Computed values

orthorhombic Ge (Cmmm)
functional: WC
electronic density of states near the Fermi level (within about 0.4 eV): 0.401 states/eV per atom

orthorhombic Co2RhIr2 (Cmcm)
functional: HISS
remark: doubtful: the cell isn't fully relaxed
electronic density of states near the Fermi level (within about 0.4 eV): 0.481 states/eV per atom
spin polarization near EF: -29.10 %
largest atomic spin magnetic moment: 2.515 Bohr magnetons

monoclinic Sc6As3TeSe2 (C2/m)
functional: r²SCAN
electronic density of states near the Fermi level (within about 0.4 eV): 0.437 states/eV per atom
max. Γ phonon freq. (computed cell): 274.9 cm-1
E_mix (ref. Sc2AsSe and Sc2AsTe, both R-3m): 13.20 meV atom⁻¹

triclinic In6N2P2SbAs (P1)
functional: r²SCAN+rVV10
electronic density of states near the Fermi level (within about 0.4 eV): 0.059 states/eV per atom

monoclinic In2AgCdSr2 (Cm)
functional: rev-vdW-DF2
electronic density of states near the Fermi level (within about 0.4 eV): 0.479 states/eV per atom

alpha-Ti
functional: WC
electronic density of states near the Fermi level (within about 0.4 eV): 1.298 states/eV per atom

Rh5Pb (P2/m)
functional: r²SCAN
electronic density of states near the Fermi level (within about 0.4 eV): 1.235 states/eV per atom
max. Γ phonon freq. (computed cell): 216.1 cm-1

monoclinic HfZnLaAs3 (P21/m)
functional: LDA
electronic density of states near the Fermi level (within about 0.4 eV): 0.157 states/eV per atom

tetragonal NbW2VSi8 (P4/mmm)
functional: HSE06
electronic density of states near the Fermi level (within about 0.4 eV): 0.216 states/eV per atom

HfZrNiGa3 (R3m)
functional: r²SCAN
electronic density of states near the Fermi level (within about 0.4 eV): 0.703 states/eV per atom
max. Γ phonon freq. (computed cell): 296.8 cm-1
E_mix (ref. Hf2NiGa3 and Zr2NiGa3, both R-3m): 1.827 meV atom⁻¹

tetragonal YZn2Si2 (P4/mmm)
functional: r²SCAN
electronic density of states near the Fermi level (within about 0.4 eV): 0.292 states/eV per atom
max. Γ phonon freq. (computed cell): 474.6 cm-1

WC-type MoN (P-6m2)
functional: LDA
electronic density of states near the Fermi level (within about 0.4 eV): 0.553 states/eV per atom

orthorhombic In2AlCo4Ge (Pmmm)
functional: optB86b-vdW
electronic density of states near the Fermi level (within about 0.4 eV): 0.646 states/eV per atom
spin polarization near EF: 6.44 %
largest atomic spin magnetic moment: 0.586 Bohr magnetons

orthorhombic Sn2In2Ag (Fmm2)
functional: HSE06
electronic density of states near the Fermi level (within about 0.4 eV): 0.398 states/eV per atom

monoclinic RuIr (C2/m)
functional: r²SCAN+SOC
electronic density of states near the Fermi level (within about 0.4 eV): 0.936 states/eV per atom

orthorhombic ZnAu2CdBa (F222)
functional: vdW-DF
electronic density of states near the Fermi level (within about 0.4 eV): 0.441 states/eV per atom

monoclinic BiInS2 (C2/m), at 4 GPa
functional: r²SCAN
remark: doubtful
electronic density of states near the Fermi level (within about 0.4 eV): 0.120 states/eV per atom
max. Γ phonon freq. (computed cell): 357.0 cm-1

monoclinic Ga2InY3La3Ge3 (C2), +3% biaxial strain in the (001) plane
functional: r²SCAN+rVV10+SOC
electronic density of states near the Fermi level (within about 0.4 eV): 0.700 states/eV per atom
strain-induced change in total energy: 20.25 meV atom⁻¹
mean in-plane stress (negative in compression): 3.892 GPa

VRuCoPt (Pmmm)
functional: PBEsol
electronic density of states near the Fermi level (within about 0.4 eV): 0.838 states/eV per atom
max. Γ phonon freq. (computed cell): 281.7 cm-1

cubic Mo2MgSe4 (Fd-3m)
functional: WC
remark: not the ground state
electronic density of states near the Fermi level (within about 0.4 eV): 0.410 states/eV per atom
spin polarization near EF: 22.53 %
largest atomic spin magnetic moment: 1.983 Bohr magnetons

In8SnPb (C2/m)
functional: LDA
electronic density of states near the Fermi level (within about 0.4 eV): 0.444 states/eV per atom
E_mix (ref. In4Sn and In4Pb, both C2/m): 0.354 meV atom⁻¹

tetragonal Nb3Ta2HfC6 (P4/mmm)
functional: PBEsol
electronic density of states near the Fermi level (within about 0.4 eV): 0.332 states/eV per atom
GH: 218.6 GPa
VRH-averaged elastic modulus E: 532.9 GPa
C11: 586.8 GPa
C12: 241.4 GPa
C13: 116.7 GPa

rhombohedral W3NiTiHf (R3m)
functional: SCAN
electronic density of states near the Fermi level (within about 0.4 eV): 1.022 states/eV per atom

Ti5Al (Cmmm)
functional: r²SCAN
electronic density of states near the Fermi level (within about 0.4 eV): 1.179 states/eV per atom

tetragonal ZnBa3 (P4/mmm)
functional: BEEF-vdW
electronic density of states near the Fermi level (within about 0.4 eV): 1.303 states/eV per atom

Co2Al3Si (Pn-3m)
functional: r²SCAN
electronic density of states near the Fermi level (within about 0.4 eV): 0.607 states/eV per atom
GH: 56.32 GPa
VRH-averaged elastic modulus E: 149.2 GPa
max. Γ phonon freq. (computed cell): 367.9 cm-1
E_mix (ref. CoSi2 and CoAl2, both Fm-3m): -12.43 meV atom⁻¹
Poisson's ratio (Hill): 0.325

trigonal Mg2Hg2Sr3P4 (P-3m1)
functional: HSE06
electronic density of states near the Fermi level (within about 0.4 eV): 0.300 states/eV per atom
GH: 30.15 GPa
VRH-averaged elastic modulus E: 75.77 GPa
C11: 109.0 GPa
C12: 36.11 GPa
C13: 26.91 GPa

monoclinic ordered SnS1.5Te0.25Se0.25 (Pm)
functional: rVV10
electronic density of states near the Fermi level (within about 0.4 eV): 0.150 states/eV per atom
GH: 16.01 GPa
VRH-averaged elastic modulus E: 41.36 GPa
max. Γ phonon freq. (computed cell): 303.2 cm-1
E_mix (ref. Sn2S3Se and Sn2S3Te, both Pmn21): 0.964 meV atom⁻¹
Poisson's ratio (Hill): 0.291

orthorhombic Zn2CuAu (Pmmn)
functional: HSE06
electronic density of states near the Fermi level (within about 0.4 eV): 0.211 states/eV per atom

tetragonal ordered Hf0.25Ti0.75TaGe (I4mm)
functional: r²SCAN
electronic density of states near the Fermi level (within about 0.4 eV): 0.519 states/eV per atom
max. Γ phonon freq. (computed cell): 264.2 cm-1
E_mix (ref. HfTaGe and TiTaGe, both P4/nmm): 8.715 meV atom⁻¹

monoclinic Cu3AgPt (Cm)
functional: LDA
electronic density of states near the Fermi level (within about 0.4 eV): 0.324 states/eV per atom

AlB2-type YB2
functional: optB88-vdW
electronic density of states near the Fermi level (within about 0.4 eV): 0.336 states/eV per atom